germanium-arsenic-antimony-selenium glass (44 at.% Ge, 20 at.% As, 6 at.% Sb and 30 at.% Se) / r2SCAN with HSE06's shift (remark: a learned potential made the glass; this method failed a lab check: Tauc gap, between like materials) / computed optical band gap (Tauc) 0.570 eV
silicon-nitrogen-oxygen-hydrogen glass (62 at.% Si, 18 at.% N, 6 at.% O and 14 at.% H, density 2.112 g/cm³) / r2SCAN with HSE06's shift (remark: a learned potential made the glass; this method failed a lab check: refractive index) / RI at 633 nm 3.059
amorphous Sn50Si30W20 oxide / r2SCAN+rVV10 (remark: a learned potential made the glass) / average number of nearest neighbors per cation 5.02 / avg. bond length 1.903 angstrom / formation energy relative to the pure elements -2.14 eV/atom
amorphous Ti80Nb12Pb8 oxide / r2SCAN+rVV10 (remark: a learned potential made the glass) / gravimetric density 4.520 g/cm^3 / elastic modulus 104 GPa / average number of nearest neighbors per cation 5.76 / avg. bond length 2.007 angstrom / formation energy relative to the pure elements -3.13 eV/atom
Si₂₄.₄Mg₁₃.₈Ti₂.₄O₄₂.₇N₁₆.₆ glass / DFT-r2SCAN (remark: a learned potential made the glass) / energy of formation (E_form) -2.37 eV/atom
Si₂Sb₅Te₃ glass / r2SCAN with HSE06's shift (remark: a learned potential made the glass; this method failed a lab check: Tauc gap, between like materials) / computed optical band gap (Tauc) 0.373 eV
Si₀.₇₃₁N₀.₂₆₉:H glass (33 at.% H, density 2.027 g/cm³) / r2SCAN+rVV10 (remark: a learned potential made the glass) / elastic modulus 72.5 GPa / avg. bond length 2.083 angstrom / formation energy relative to the pure elements -0.205 eV/atom / p -0.21 GPa
amorphous Al59Si41 oxynitride with 45% N / r2SCAN+rVV10 (remark: a learned potential made the glass) / gravimetric density 3.001 g/cm^3 / elastic modulus 176 GPa / average number of nearest neighbors per cation 4.20 / avg. bond length 1.792 angstrom / formation energy relative to the pure elements -2.18 eV/atom
non-crystalline iron-cobalt-zirconium (55 at.% Fe, 32 at.% Co and 13 at.% Zr) / DFT-r2SCAN (remark: a learned potential made the glass) / gravimetric density 7.829 g/cm^3 / average number of nearest neighbors per atom 12.6 / avg. bond length 2.646 angstrom / formation energy relative to the pure elements 0.00894 eV/atom
amorphous In20Ge15As12Te53 / DFT-r2SCAN (remark: a learned potential made the glass) / static relative permittivity 22.6
Si₁₄.₉Mg₁₄.₅Al₁₀.₇Ti₂.₆O₄₁.₃N₁₆.₁ glass / DFT-r2SCAN (remark: a learned potential made the glass) / energy of formation (E_form) -2.431 eV/atom
silicon-tellurium-selenium glass (17 at.% Si, 55 at.% Te and 28 at.% Se) / r2SCAN with HSE06's shift (remark: a learned potential made the glass; this method failed a lab check: Tauc gap, between like materials) / computed optical band gap (Tauc) 0.835 eV
Sn-W-In-O glass (cation ratio Sn:W:In = 71:18:11) / DFT-r2SCAN (remark: a learned potential made the glass) / static relative permittivity 14.2
Al-doped SiO₂ glass (5 cation % Al) / DFT-r2SCAN (remark: a learned potential made the glass) / static relative permittivity 3.98
arsenic-tellurium-selenium glass (5 at.% As, 20 at.% Te and 75 at.% Se) / r2SCAN+rVV10 (remark: a learned potential made the glass) / gravimetric density 4.605 g/cm^3 / elastic modulus 13.4 GPa / average number of nearest neighbors per atom 2.12 / avg. bond length 2.471 angstrom / formation energy relative to the pure elements 0.0878 eV/atom
amorphous As41Sb20Te30Se9 / r2SCAN with HSE06's shift (remark: a learned potential made the glass; this method failed a lab check: Tauc gap, between like materials) / computed optical band gap (Tauc) 0.646 eV
Bi-Zr-O glass (cation ratio Bi:Zr = 50:50) / r2SCAN with HSE06's shift (remark: a learned potential made the glass) / computed optical band gap (Tauc) 3.58 eV
germanium-tellurium-selenium glass (13 at.% Ge, 32 at.% Te and 55 at.% Se) / r2SCAN+rVV10 (remark: a learned potential made the glass) / gravimetric density 4.810 g/cm^3 / elastic modulus 15.4 GPa / average number of nearest neighbors per atom 2.33 / avg. bond length 2.506 angstrom / formation energy relative to the pure elements -0.0197 eV/atom
arsenic-antimony-tellurium glass (50 at.% As, 5 at.% Sb and 45 at.% Te) / r2SCAN+rVV10 (remark: a learned potential made the glass) / gravimetric density 5.400 g/cm^3 / elastic modulus 20.9 GPa / average number of nearest neighbors per atom 2.60 / formation energy relative to the pure elements 0.110 eV/atom
amorphous Si54Al24Y22 oxynitride with 18% N / r2SCAN with HSE06's shift (remark: a learned potential made the glass) / computed optical band gap (Tauc) 5.36 eV / RI at 633 nm 1.733
Si₁₅.₇Ta₁₃.₅La₇.₃O₃₈.₁N₂₅.₄ glass / DFT-HSE06 (remark: a learned potential made the glass) / computed band gap including tail states 3.44 eV
amorphous Fe67Ta20Co13 / DFT-r2SCAN (remark: a learned potential made the glass) / gravimetric density 10.40 g/cm^3 / average number of nearest neighbors per atom 12.7 / avg. bond length 2.655 angstrom / formation energy relative to the pure elements 0.103 eV/atom
Si₂₃Ca₂₂.₁O₂₈.₆N₂₆.₄ glass / r2SCAN+rVV10 (remark: a learned potential made the glass) / gravimetric density 2.992 g/cm^3 / elastic modulus 113 GPa / average number of nearest neighbors per cation 5.06 / avg. bond length 2.147 angstrom / formation energy relative to the pure elements -2.29 eV/atom
Sn-Si-W-O glass (cation ratio Sn:Si:W = 52:28:20) / r2SCAN with HSE06's shift (remark: a learned potential made the glass) / computed optical band gap (Tauc) 3.82 eV / RI at 633 nm 1.881
Si₀.₃₀₈B₀.₃₄₆N₀.₃₄₆:H glass (48 at.% H, density 2.170 g/cm³) / DFT-r2SCAN (remark: a learned potential made the glass) / static relative permittivity 8.52
SiB₃.₆C₁₂N₃.₄ glass (density 3.048 g/cm³) / r2SCAN+rVV10 (remark: a learned potential made the glass) / elastic modulus 486 GPa / average number of nearest neighbors per atom 3.62 / avg. bond length 1.553 angstrom / formation energy relative to the pure elements 0.179 eV/atom / p 11 GPa
Zn-Ge-Ga-O glass (cation ratio Zn:Ge:Ga = 48:30:22) / DFT-r2SCAN (remark: a learned potential made the glass) / static relative permittivity 10.3
arsenic-selenium glass (43 at.% As and 57 at.% Se) / DFT-r2SCAN (remark: a learned potential made the glass) / static relative permittivity 12.4
As₃Se₂ glass / a learned potential / specific mass 4.336 g/cm^3 / total atomic number density 34.12 atoms/nm³ / average number of nearest neighbors per atom 2.61
amorphous Ge21S79 / DFT-HSE06 (remark: a learned potential made the glass) / computed E_gap (excl. tail states) 3.20 eV
phosphorus-selenium-sulfur glass (15 at.% P, 13 at.% Se and 72 at.% S) / r2SCAN with HSE06's shift (remark: a learned potential made the glass; this method failed a lab check: Tauc gap, between like materials) / computed optical band gap (Tauc) 2.20 eV
silicon-antimony-selenium glass (6 at.% Si, 18 at.% Sb and 76 at.% Se) / r2SCAN+rVV10 (remark: a learned potential made the glass) / gravimetric density 4.618 g/cm^3 / elastic modulus 17.4 GPa / average number of nearest neighbors per atom 2.39 / avg. bond length 2.495 angstrom / formation energy relative to the pure elements -0.112 eV/atom